{"compound": "W2CrMoO12", "space_group": "Cm", "system": "sheet, 1 layer", "method": "r2SCAN+rVV10", "remark": "doubtful", "electron affinity (EA) [eV]": 6.92}
{"compound": "ScInN2", "space_group": "R-3m", "system": "(11-20) surface, 9.9 Å film", "method": "PBE", "electron affinity (EA) [eV]": 3.85}
{"compound": "monoclinic Cd4S2SeTe(0 1 0) slab", "space_group": "Cm", "system": "8.6 Å film", "method": "PBEsol", "electron affinity (EA) [eV]": 4.15}
{"compound": "orthorhombic chromium manganese oxide (CrMn2O6)", "space_group": "Cmce", "system": "2D sheet, 1 layer", "method": "PBE+D3(BJ)", "electron affinity (EA) [eV]": 7.18}
{"compound": "β-Ge3N4", "space_group": "P63/m", "system": "(0001) surface, 6.2 Å film", "method": "PBE+D3", "electron affinity (EA) [eV]": 5.03}
{"compound": "rhombohedral BAlAsSb(11-20) slab", "space_group": "R3m", "system": "3.8 Å film", "method": "RPBE", "electron affinity (EA) [eV]": 3.90}
{"compound": "monoclinic chromium fluoride (CrF2)", "space_group": "P21/c", "system": "(0 1 0)-oriented surface, 6.9 Å film", "method": "PBE+U", "electron affinity (EA) [eV]": 4.07}
{"compound": "trigonal magnesium cadmium zinc oxide (Mg2CdZn3O6)", "space_group": "P31m", "system": "(10-10)-oriented surface, 14.9 Å film", "method": "LDA", "electron affinity (EA) [eV]": 4.30}
{"compound": "2H-AlN(10-10) slab", "system": "10.8 Å film", "observed": "AlN (wurtzite, P63mc): electron affinity = 1.9 eV (298 K)", "method": "revTPSS", "electron affinity (EA) [eV]": 2.81}
{"compound": "ilmenite-type NiTiO3(0001) slab", "system": "13.8 Å film", "method": "PBEsol+U", "electron affinity (EA) [eV]": 6.57}
{"compound": "monoclinic TiSn2S4Se2", "space_group": "Cm", "system": "2D sheet, 2 layers", "method": "PBE+D3(BJ)", "remark": "doubtful", "electron affinity (EA) [eV]": 5.89}
{"compound": "monoclinic magnesium mercury zinc telluride (Mg2Hg2ZnTe5)", "space_group": "Cm", "system": "(0 1 0)-oriented surface, 6.8 Å film", "method": "WC", "electron affinity (EA) [eV]": 3.75}
{"compound": "rhombohedral Hg2AsI(11-20) slab", "space_group": "R3m", "system": "4.5 Å film", "method": "LDA", "electron affinity (EA) [eV]": 3.72}
{"compound": "tetragonal rutile SnO2(1 0 0) slab", "system": "4.8 Å film", "observed": "SnO2 (P42/mnm): electron affinity = 4.8 eV", "method": "PBE+D3(BJ)", "electron affinity (EA) [eV]": 6.57}
{"compound": "trigonal magnesium zinc oxide (MgZnO2)", "space_group": "P3m1", "system": "(11-20)-oriented surface, 8.2 Å film", "method": "PBE+D3(BJ)", "electron affinity (EA) [eV]": 3.63}
{"compound": "Bi2Te3", "space_group": "R-3m", "system": "sheet, 1 layer", "observed": "Bi2Te3 (R-3m): electron affinity = 5.2 eV", "method": "r2SCAN+D4", "electron affinity (EA) [eV]": 4.33}
{"compound": "α-PbO2", "space_group": "Pbcn", "system": "(100) surface, 5.1 Å film", "method": "PBE", "electron affinity (EA) [eV]": 6.72}
{"compound": "hexagonal cadmium sulfide (CdS)", "space_group": "P63/mmc", "system": "(10-10)-oriented surface, 9.9 Å film", "observed": "CdS (P63mc): electron affinity = 4.5 eV", "method": "HSE06@PBE", "electron affinity (EA) [eV]": 4.82}
{"compound": "rock-salt KF(0 0 1) slab", "system": "5.3 Å film", "method": "WC", "electron affinity (EA) [eV]": 0.76}
{"compound": "wurtzite CuCl(11-20) slab", "space_group": "P63mc", "system": "7.5 Å film", "method": "PBEsol", "electron affinity (EA) [eV]": 3.99}
{"compound": "rhombohedral barium strontium oxide (BaSrO2)", "space_group": "R-3m", "system": "(11-20)-oriented surface, 5.7 Å film", "method": "HSE06@PBE", "electron affinity (EA) [eV]": 1.50}
{"compound": "tetragonal yttrium scandium indium nitride (YSc2InN4)", "space_group": "I-4m2", "system": "(1 0 0)-oriented surface, 9.3 Å film", "method": "PBE", "electron affinity (EA) [eV]": 2.42}
{"compound": "YScInN3", "space_group": "Imm2", "system": "(100) surface, 10.0 Å film", "method": "PBE", "electron affinity (EA) [eV]": 3.75}
{"compound": "tetragonal indium aluminum phosphide (In2AlP3)", "space_group": "I-4m2", "system": "(1 0 0)-oriented surface, 8.1 Å film", "method": "PW91", "electron affinity (EA) [eV]": 3.95}
{"compound": "rhombohedral Pb4GeSeTe4(11-20) slab", "space_group": "R3m", "system": "8.8 Å film", "method": "PBE", "electron affinity (EA) [eV]": 3.90}
{"compound": "Mo3Se2S4", "system": "2D sheet", "method": "vdW-DF2", "electron affinity (EA) [eV]": 4.37}
{"compound": "Li2ClF", "space_group": "P4/mmm", "system": "(110) surface, 7.2 Å film", "method": "PBEsol", "remark": "doubtful: the cells may differ in a second way, such as a distortion that only some of them made, so their differences needn't come from the stated change", "electron affinity (EA) [eV]": 1.27}
{"compound": "CdHgSeTe", "space_group": "R3m", "system": "(11-20) surface, 8.9 Å film", "method": "PBEsol", "electron affinity (EA) [eV]": 4.48}
{"compound": "trigonal gold indium telluride (AuInTe2)", "space_group": "P3m1", "system": "(11-20)-oriented surface, 6.8 Å film", "method": "LDA", "electron affinity (EA) [eV]": 4.46}
{"compound": "In3As2Sb", "space_group": "P3m1", "system": "(11-20) surface, 8.8 Å film", "method": "r²SCAN", "electron affinity (EA) [eV]": 3.92}
{"compound": "wurtzite InAs", "space_group": "P63mc", "system": "(10-10) surface, 14.9 Å film", "observed": "InAs (F-43m): electron affinity = 4.9 eV (300 K)", "method": "LAK", "electron affinity (EA) [eV]": 4.14}
{"compound": "alpha-SnO", "space_group": "P4/nmm", "system": "2D sheet, 1 layer", "observed": "SnO (P4/nmm): electron affinity = 3.8 eV (printed film about 4 nm thick, UPS)", "method": "vdW-DF-cx", "electron affinity (EA) [eV]": 2.18}